transition state for the gas-phase ligand-exchange reaction BBr3 + GeH4 → BHBr2 + GeH3Br, singlet pathway | ωB97X-D3(BJ) | imaginary frequency ν‡ (absolute value) 205 cm-1 | r_B–Ge (extra reactant–reactant bond) 2.58 Å | order of the additional boron-germanium bond between the two reacting species from Mayer analysis 0.17 | Σq_Hirshfeld (atoms of reactant 1) -0.25 e
C vacancy near the nitrided SiO2/4H-SiC interfaces on both polar faces, 3.8 Å into the 4H-SiC from interface 1, the Si face, (0001), of 4H-SiC against nitrided SiO2, at a site bonded to 4 Si | HISS (remark: one site in one model; the same calculation in HSE06 missed its lab check) | effective electron correlation energy, U_eff, of the defect in charge state +1 0.15 eV | effective electron correlation energy, U_eff, of the defect in charge state 0 1.16 eV | effective electron correlation energy, U_eff, of the defect in charge state -1 -0.26 eV
gaseous VEt3(OH), name: triethyl(hydroxo)vanadium | ωB97X-D3(BJ) | ∠(C–V–O)_max 117 degrees
aqueous [Pb(C6H5O2)(H2O)2]⁺, distorted seesaw, singlet, ligand bound by 1 phenolic O and 1 phenolic OH, protonated at coordinated phenolic O; ligand, in any protonation state: catecholate | ωB97M-V/SMD//B3LYP-D4 with no outer waters | IAO partial charge of Pb 1.35 e | total IAO partial charge on catecholate -0.60 e | average intrinsic atomic orbital (IAO) charge per coordinated water molecule 0.13 e | IAO charge on the most positive H 0.430 e
bare (10-10) β-Si3N4, C atom (bonded to 3 H and C) of intact adsorbed EtOH, adsorption density 0.76 nm⁻² | PBEsol ΔSCF on r²SCAN+rVV10 geometries (remark: not checked against measurements; a bond of the surface opens) | core-level shift of C 1s with respect to the C bonded to 3 H and C in gaseous ethanol 0.49 eV
diamond(100)-(2×1), with one H on each dimer atom, etch step (*C)2(*CH)CH + O(g) → (*C)2(*CH)C• + OH(g) (O• taking H), 1.01 nm² cell | HSE06-D3(BJ)//r²SCAN+rVV10 (remark: this method missed its lab check on barriers; a spin crossing wasn't calculated; no saddle was found; other bonds change too; semilocal DFT tends to lower or remove radicals' barriers) | maximum energy climb along the path through desorption, from any state to a later one 1.01 eV
ZnInGaO4 (R3m), interstitial Si, ordered model, charge +4, no free-carrier scattering, 1e20 defects/cm³ | r²SCAN + T-matrix and Boltzmann transport (remark: this method missed its lab check on dopants that give free carriers; the defect's scattering is probably a little low; the real, disordered material conducts heat much less well; rough, as an atom is too loosely held to be harmonic; its structure depends on the supercell's size) | average phonon-defect scattering rate at 0.5 THz 3.5 ns⁻¹ | average phonon-defect scattering rate at 1 THz 78 ns⁻¹ | average phonon-defect scattering rate at 1.5 THz 130 ns⁻¹ | average phonon-defect scattering rate at 2 THz 260 ns⁻¹ | average phonon-defect scattering rate at 3 THz 130 ns⁻¹ | average phonon-defect scattering rate at 4 THz 180 ns⁻¹
intermediate of the gas-phase ligand exchange Si(CH3)3(N(CH3)2) + SiCl(CH3)3 → SiCl(CH3)2(N(CH3)2) + Si(CH3)4, singlet, whose only reacting bonds are the old Si-C and the new Si-C | ωB97X-D3(BJ) | r(Si–C) of the scissile bond 2.00 Å | Si-C MBO (bond broken on reaction) 0.79 | r(Si–Cl) of the scissile bond 3.40 Å | Si-Cl MBO (bond broken on reaction) 0.08 | silicon–chlorine distance for the bond that the reaction forms 3.35 Å | Mayer bond order (MBO) of the Si–Cl bond created during the reaction 0.10
orthorhombic molybdenum nitride MoN (Pnma), vacancy-mediated Mg diffusion, on the Mo site, paired with a V_Mo, axes b < c < a | PBEsol on r²SCAN geometries (remark: not checked against measurements; the perfect host can distort, which makes this less sure; a structure wasn't relaxed in its final electronic state; activation energies built on it missed their lab check) | Em along [010] 3.23 eV | upper-bound migration barrier for diffusion in the (100) plane 3.40 eV | upper bound on the 3D migration barrier 3.81 eV | E_saddle,max (solute hops) − E_min (solute–vacancy pair) 1.54 eV
amorphous oxide with a metal composition of In:Ga:Zn = 3:1:1, O atom (neighbours Ga at 1.77 Å (which has 5 O), Ga at 1.82 Å (5 O); 2.56 Å from the defect) at interstitial H (charge -1; as H on metal; nearest metals In at 1.8 Å, In at 2.2 Å, In at 2.8 Å, Ga at 3.6 Å and In at 3.6 Å) | LAK ΔSCF on r²SCAN geometries (remark: not checked against measurements; a learned potential made the glass; the structure isn't a minimum in HSE06; usually not the lowest form at this charge; includes a lasting rearrangement of the glass; without the cell's charged background, about 0.2 eV higher per unit of positive charge) | O 1s binding energy relative to the average for oxygen in the defect-free film -1.02 eV
Si0.5Ge0.5(100) bearing OH at the Si end and H at the Ge end of each dimer, zigzagging along the dimer row, band of the Hf-O stretch of O bonded to Hf and Si (mixed with the motion of the slab's own bonds; one mode per cell) at the reacting site after the step O-H* + Hf(NMe2)4 → O-Hf(NMe2)3* + HNMe2, cell covering 1.2 square nanometres | DFT (PBEsol) (remark: one random arrangement of the alloy; the product may have lower forms) | harmonic frequency 438 cm-1
cubic Cu (Fm-3m), (100) cleavage with Mn replacing Cu atoms at the fracture plane, Γ_Mn = 3.92 nm⁻² (1 per 4 primitive 2D cells), cell charge q = 0, cleaved between atomic planes spaced by 1.79 Å | r2SCAN meta-GGA (remark: not checked against measurements) | change in unrelaxed cleavage energy per Mn atom with respect to the pristine crystal -0.03 eV | σ_max of the rigid traction–separation curve 23.0 GPa | relative change in maximum cleavage stress compared with the pristine crystal -2.5 %